BiHgKSr (space group F-43m) | r2SCAN meta-GGA | harmonic mean of the directional hole effective masses: 0.358 m0
AgBaBiSr (space group F-43m) | HLE16 (remark: doubtful: the gap is so narrow that the bands may be inverted) | harmonic mean of the directional hole effective masses: 0.207 m0
Li2SrPbSb2 (space group P-3m1) | TASK | harmonic mean of the directional hole effective masses: 0.292 m0 | median of the optical transition energies: 2.795 eV
C2BiO3 (space group C2/m) | TASK | harmonic mean of the directional hole effective masses: 0.721 m0
K3S2Se2V (space group Cmm2) | r2SCAN meta-GGA (remark: doubtful) | harmonic mean of the directional hole effective masses: 7.571 m0
YAl2CNO (space group R-3m) | DFT-LDA (remark: doubtful: the gap is so narrow that the bands may be inverted) | harmonic mean of the directional hole effective masses: 0.458 m0
CdPb3Se2STe (space group Cm) | DFT (PBEsol) | harmonic mean of the directional hole effective masses: 0.409 m0 | shear modulus (VRH average): 11.36 GPa | Young's modulus (Voigt–Reuss–Hill average): 30.16 GPa | νH: 0.328 | longitudinal sound velocity vl (polycrystalline): 2.462 km s⁻¹
BaS4Sn2Sr (space group P2/m) | r2SCAN meta-GGA | harmonic mean of the directional hole effective masses: 0.511 m0
AgO3Se (space group P2_1/m) | mBEEF (remark: doubtful) | harmonic mean of the directional hole effective masses: 2.829 m0
AgGa5S4Se4 (space group P-42m) | BLYP (remark: doubtful: the gap is so narrow that the bands may be inverted) | harmonic mean of the directional hole effective masses: 0.915 m0
BCuGaNaO4 (space group I-4) | HSE06 hybrid DFT (remark: doubtful) | harmonic mean of the directional hole effective masses: 5.204 m0
ScNbO4 (space group Pnc2) | TPSS (remark: doubtful) | harmonic mean of the directional hole effective masses: 2.892 m0
GeMg2O6Ti (space group C2/m) | r2SCAN+D3(BJ)-ATM | harmonic mean of the directional hole effective masses: 1.013 m0
Ga4Se3S (space group P63mc) | TASK | harmonic mean of the directional hole effective masses: 0.457 m0
Br2GdH (space group P6_3/mmc) | LDA+U | harmonic mean of the directional hole effective masses: 0.830 m0 | maximum site-projected spin moment: 6.884 Bohr magnetons
As5GaSb4 (space group Cm) | AM05 (remark: doubtful) | harmonic mean of the directional hole effective masses: 0.693 m0
Mg3Se4Zn (space group Cmmm) | mBJ (remark: doubtful) | harmonic mean of the directional hole effective masses: 0.658 m0
SSe2Si2Te (space group Cm) | r2SCAN+rVV10 (remark: doubtful) | harmonic mean of the directional hole effective masses: 1.589 m0
BrH4ILiNaO2 (space group Pm) | r2SCAN+D3(BJ)-ATM (remark: doubtful) | harmonic mean of the directional hole effective masses: 0.952 m0
NbFeAs (space group F-43m) | revTPSS | harmonic mean of the directional hole effective masses: 0.891 m0
BeCd2MgSeTe3 (space group Cm) | PBEsol+D3 | harmonic mean of the directional hole effective masses: 0.282 m0
BaCaLa2O5 (space group Immm) | OFR2 (remark: doubtful) | harmonic mean of the directional hole effective masses: 0.990 m0
BaCaOTe (space group P6_3mc) | DFT (PBEsol) | harmonic mean of the directional hole effective masses: 0.839 m0 | shear modulus (VRH average): 15.62 GPa | Young's modulus (Voigt–Reuss–Hill average): 41.51 GPa | c11: 55.02 GPa | c12: 31.65 GPa
As4Ga5Sb (space group I-4m2) | r2SCAN meta-GGA | harmonic mean of the directional hole effective masses: 0.097 m0